Computed values

| formula | space group | case | method | remark | net spin moment of the cell [μB] | largest spin moment on one atom [μB] |
|---|---|---|---|---|---|---|
| monoclinic ScInGaN₃ | C2/m, #12 | neutral Sc vacancy, 24-atom supercell | LAK | - | 3 | 0.502 |
| monoclinic CaAl₂SiO₆ | Cc, #9 | Ni incorporated on the Al sublattice (6-fold site), 1 of 8 replaced | r²SCAN | - | 3 | 2.014 |
| trigonal InGaAl₂N₄ | P3m1, #156 | neutral In vacancy (site 2 of 2), 48-atom supercell | GGA-PBEsol | doubtful: the moment doesn't fit the electron count, so bands are partly filled on this k-mesh | 2.88 | 0.579 |
| ZrTi₂Sn₂Se₁₀ | - | neutral Se vacancy (next to 1 Sn and 2 Ti) in a sheet, 30-atom supercell | LDA | doubtful: the moment doesn't fit the electron count, so bands are partly filled on this k-mesh | 1.334 | 0.299 |
| monoclinic Zn₃Mo₂O₉ | P2₁/m, #11 | Re incorporated on the Zn sublattice (site 3 of 3), 1 of 6 replaced | MVS | - | 0.998 | 0.940 |
| tetragonal CsAgC₂ | P4₂/mmc, #131 | As incorporated on the C sublattice, 1 of 16 replaced | r2SCAN+D3(BJ) | - | 1 | 0.318 |
| rhombohedral TlSnBr₃ | R3c, #161 | Hg incorporated on the Tl sublattice, 1 of 6 replaced | r²SCAN | doubtful: the moment doesn't fit the electron count, so bands are partly filled on this k-mesh | 0.556 | 0.064 |
| monoclinic NaCuMnSe₂ | Cm, #8 | Pb incorporated on the Cu sublattice, 1 of 6 replaced | r2SCAN+rVV10 | - | 1 | 4.337 |